PBEsol gives rhombohedral CsAcSSe (R3m) a shear modulus (Hill average) of 15.22 GPa, a Young's modulus (Hill average) of 39.42 GPa, an elastic constant C11 of 60.07 GPa, an elastic constant C12 of 23.37 GPa and an elastic constant C13 of 17.16 GPa.
r2SCAN gives orthorhombic ordered HfTa0.5Nb0.5Ge (Immm) (remark: without LO-TO splitting) a highest zone-center phonon of 281 cm⁻¹.
TM predicts that tetragonal Cu3Ir (I4/mmm) has a volume of 12.1 Å³ per atom.
HSE06 predicts that tetragonal HfPdCuSi2 (I-4m2) (remark: without LO-TO splitting) has a highest zone-center phonon of 545 cm⁻¹.